{"compound": "gaseous GaCl2(NEtMe)", "system": "name: dichloro(ethylmethylamido)gallium", "method": "binary-encounter-Bethe (BEB) theory on Hartree-Fock orbitals with an ωB97M-V threshold", "remark": "not checked against measurements", "⟨σ_ion v⟩ for Maxwellian electrons at kT_e = 2 eV [m³/s]": 3.8e-16, "⟨σ_ion v⟩ for Maxwellian electrons at kT_e = 3 eV [m³/s]": 3.1e-15, "⟨σ_ion v⟩ for Maxwellian electrons at kT_e = 5 eV [m³/s]": 2.2e-14, "⟨σ_ion v⟩ for Maxwellian electrons at kT_e = 10 eV [m³/s]": 1.2e-13}
{"compound": "gaseous WF2Cl4", "system": "name: tetrachlorodifluorotungsten", "method": "binary-encounter-Bethe (BEB) theory on Hartree-Fock orbitals with an ωB97M-V threshold", "remark": "not checked against measurements; Hartree-Fock's electronic state may differ from DFT's", "⟨σ_ion v⟩ for Maxwellian electrons at kT_e = 2 eV [m³/s]": 1.4e-16, "⟨σ_ion v⟩ for Maxwellian electrons at kT_e = 3 eV [m³/s]": 1.7e-15, "⟨σ_ion v⟩ for Maxwellian electrons at kT_e = 5 eV [m³/s]": 1.5e-14, "⟨σ_ion v⟩ for Maxwellian electrons at kT_e = 10 eV [m³/s]": 9.4e-14}
{"compound": "gaseous SbCl2(SH)", "system": "name: dichloro(sulfanyl)antimony", "method": "binary-encounter-Bethe (BEB) theory on Hartree-Fock orbitals with an ωB97M-V threshold", "remark": "not checked against measurements", "⟨σ_ion v⟩ for Maxwellian electrons at kT_e = 2 eV [m³/s]": 3.4e-16, "⟨σ_ion v⟩ for Maxwellian electrons at kT_e = 3 eV [m³/s]": 3e-15, "⟨σ_ion v⟩ for Maxwellian electrons at kT_e = 5 eV [m³/s]": 2e-14, "⟨σ_ion v⟩ for Maxwellian electrons at kT_e = 10 eV [m³/s]": 1e-13}
{"compound": "gaseous SnH2F2", "system": "name: difluorodihydridotin", "method": "binary-encounter-Bethe (BEB) theory on Hartree-Fock orbitals with an ωB97M-V threshold", "remark": "not checked against measurements", "⟨σ_ion v⟩ for Maxwellian electrons at kT_e = 2 eV [m³/s]": 3.5e-17, "⟨σ_ion v⟩ for Maxwellian electrons at kT_e = 3 eV [m³/s]": 4.5e-16, "⟨σ_ion v⟩ for Maxwellian electrons at kT_e = 5 eV [m³/s]": 4.2e-15, "⟨σ_ion v⟩ for Maxwellian electrons at kT_e = 10 eV [m³/s]": 2.9e-14}
{"compound": "gaseous AlMeEt", "system": "name: ethyl(methyl)aluminium", "method": "binary-encounter-Bethe (BEB) theory on Hartree-Fock orbitals with an ωB97M-V threshold", "remark": "not checked against measurements", "⟨σ_ion v⟩ for Maxwellian electrons at kT_e = 2 eV [m³/s]": 1e-15, "⟨σ_ion v⟩ for Maxwellian electrons at kT_e = 3 eV [m³/s]": 5e-15, "⟨σ_ion v⟩ for Maxwellian electrons at kT_e = 5 eV [m³/s]": 2.3e-14, "⟨σ_ion v⟩ for Maxwellian electrons at kT_e = 10 eV [m³/s]": 1e-13}
{"compound": "gaseous AlPhCl2", "system": "name: dichloro(phenyl)aluminium", "method": "binary-encounter-Bethe (BEB) theory on Hartree-Fock orbitals with an ωB97M-V threshold", "remark": "not checked against measurements", "⟨σ_ion v⟩ for Maxwellian electrons at kT_e = 2 eV [m³/s]": 5e-16, "⟨σ_ion v⟩ for Maxwellian electrons at kT_e = 3 eV [m³/s]": 4.1e-15, "⟨σ_ion v⟩ for Maxwellian electrons at kT_e = 5 eV [m³/s]": 2.7e-14, "⟨σ_ion v⟩ for Maxwellian electrons at kT_e = 10 eV [m³/s]": 1.4e-13}
{"compound": "gaseous Si(OH)2(OEt)2", "system": "name: diethoxydihydroxysilane", "method": "binary-encounter-Bethe (BEB) theory on Hartree-Fock orbitals with an ωB97M-V threshold", "remark": "not checked against measurements", "⟨σ_ion v⟩ for Maxwellian electrons at kT_e = 2 eV [m³/s]": 1.7e-16, "⟨σ_ion v⟩ for Maxwellian electrons at kT_e = 3 eV [m³/s]": 1.9e-15, "⟨σ_ion v⟩ for Maxwellian electrons at kT_e = 5 eV [m³/s]": 1.6e-14, "⟨σ_ion v⟩ for Maxwellian electrons at kT_e = 10 eV [m³/s]": 1e-13}
{"compound": "gaseous ClCN", "system": "name: cyanogen chloride", "method": "binary-encounter-Bethe (BEB) theory on Hartree-Fock orbitals with an ωB97M-V threshold", "remark": "not checked against measurements", "⟨σ_ion v⟩ for Maxwellian electrons at kT_e = 2 eV [m³/s]": 5.5e-17, "⟨σ_ion v⟩ for Maxwellian electrons at kT_e = 3 eV [m³/s]": 6.3e-16, "⟨σ_ion v⟩ for Maxwellian electrons at kT_e = 5 eV [m³/s]": 5.4e-15, "⟨σ_ion v⟩ for Maxwellian electrons at kT_e = 10 eV [m³/s]": 3.4e-14}
{"compound": "gaseous TeH(NEtMe)", "system": "name: (ethylmethylamido)hydridotellurium", "method": "binary-encounter-Bethe (BEB) theory on Hartree-Fock orbitals with an ωB97M-V threshold", "remark": "not checked against measurements", "⟨σ_ion v⟩ for Maxwellian electrons at kT_e = 2 eV [m³/s]": 7.8e-16, "⟨σ_ion v⟩ for Maxwellian electrons at kT_e = 3 eV [m³/s]": 4.9e-15, "⟨σ_ion v⟩ for Maxwellian electrons at kT_e = 5 eV [m³/s]": 2.6e-14, "⟨σ_ion v⟩ for Maxwellian electrons at kT_e = 10 eV [m³/s]": 1.2e-13}
{"compound": "gaseous VCl3(NHMe)", "system": "name: trichloro(methylamido)vanadium", "method": "binary-encounter-Bethe (BEB) theory on Hartree-Fock orbitals with an ωB97M-V threshold", "remark": "not checked against measurements; its ionization threshold is unsure; Hartree-Fock's electronic state may differ from DFT's", "⟨σ_ion v⟩ for Maxwellian electrons at kT_e = 2 eV [m³/s]": 3.1e-16, "⟨σ_ion v⟩ for Maxwellian electrons at kT_e = 3 eV [m³/s]": 2.9e-15, "⟨σ_ion v⟩ for Maxwellian electrons at kT_e = 5 eV [m³/s]": 2.1e-14, "⟨σ_ion v⟩ for Maxwellian electrons at kT_e = 10 eV [m³/s]": 1.1e-13}
{"compound": "gaseous Au(NH3)", "system": "name: amminegold", "method": "binary-encounter-Bethe (BEB) theory on Hartree-Fock orbitals with an ωB97M-V threshold", "remark": "not checked against measurements; Hartree-Fock's electronic state may differ from DFT's", "⟨σ_ion v⟩ for Maxwellian electrons at kT_e = 2 eV [m³/s]": 9.4e-16, "⟨σ_ion v⟩ for Maxwellian electrons at kT_e = 3 eV [m³/s]": 4.7e-15, "⟨σ_ion v⟩ for Maxwellian electrons at kT_e = 5 eV [m³/s]": 2.1e-14, "⟨σ_ion v⟩ for Maxwellian electrons at kT_e = 10 eV [m³/s]": 8.4e-14}
{"compound": "gaseous Ge(NMe2)", "system": "name: (dimethylamido)germanium", "method": "binary-encounter-Bethe (BEB) theory on Hartree-Fock orbitals with an ωB97M-V threshold", "remark": "not checked against measurements", "⟨σ_ion v⟩ for Maxwellian electrons at kT_e = 2 eV [m³/s]": 1.3e-15, "⟨σ_ion v⟩ for Maxwellian electrons at kT_e = 3 eV [m³/s]": 6.1e-15, "⟨σ_ion v⟩ for Maxwellian electrons at kT_e = 5 eV [m³/s]": 2.6e-14, "⟨σ_ion v⟩ for Maxwellian electrons at kT_e = 10 eV [m³/s]": 1e-13}
{"compound": "gaseous HfCl2Br", "system": "name: bromodichlorohafnium", "method": "binary-encounter-Bethe (BEB) theory on Hartree-Fock orbitals with an ωB97M-V threshold", "remark": "not checked against measurements; Hartree-Fock's electronic state may differ from DFT's", "⟨σ_ion v⟩ for Maxwellian electrons at kT_e = 2 eV [m³/s]": 4.3e-16, "⟨σ_ion v⟩ for Maxwellian electrons at kT_e = 3 eV [m³/s]": 3.3e-15, "⟨σ_ion v⟩ for Maxwellian electrons at kT_e = 5 eV [m³/s]": 2.1e-14, "⟨σ_ion v⟩ for Maxwellian electrons at kT_e = 10 eV [m³/s]": 1e-13}
{"compound": "gaseous YCl2", "system": "name: yttrium dichloride", "method": "binary-encounter-Bethe (BEB) theory on Hartree-Fock orbitals with an ωB97M-V threshold", "remark": "not checked against measurements; Hartree-Fock's electronic state may differ from DFT's", "⟨σ_ion v⟩ for Maxwellian electrons at kT_e = 2 eV [m³/s]": 1.1e-15, "⟨σ_ion v⟩ for Maxwellian electrons at kT_e = 3 eV [m³/s]": 5.4e-15, "⟨σ_ion v⟩ for Maxwellian electrons at kT_e = 5 eV [m³/s]": 2.4e-14, "⟨σ_ion v⟩ for Maxwellian electrons at kT_e = 10 eV [m³/s]": 9.7e-14}
{"compound": "gaseous SH(NEt2)", "system": "name: (diethylamido)hydridosulfur", "method": "binary-encounter-Bethe (BEB) theory on Hartree-Fock orbitals with an ωB97M-V threshold", "remark": "not checked against measurements", "⟨σ_ion v⟩ for Maxwellian electrons at kT_e = 2 eV [m³/s]": 4.7e-16, "⟨σ_ion v⟩ for Maxwellian electrons at kT_e = 3 eV [m³/s]": 3.5e-15, "⟨σ_ion v⟩ for Maxwellian electrons at kT_e = 5 eV [m³/s]": 2.2e-14, "⟨σ_ion v⟩ for Maxwellian electrons at kT_e = 10 eV [m³/s]": 1.1e-13}
{"compound": "gaseous SnF2(NH2)", "system": "name: amidodifluorotin", "method": "binary-encounter-Bethe (BEB) theory on Hartree-Fock orbitals with an ωB97M-V threshold", "remark": "not checked against measurements", "⟨σ_ion v⟩ for Maxwellian electrons at kT_e = 2 eV [m³/s]": 1.1e-16, "⟨σ_ion v⟩ for Maxwellian electrons at kT_e = 3 eV [m³/s]": 9.4e-16, "⟨σ_ion v⟩ for Maxwellian electrons at kT_e = 5 eV [m³/s]": 6.8e-15, "⟨σ_ion v⟩ for Maxwellian electrons at kT_e = 10 eV [m³/s]": 4.1e-14}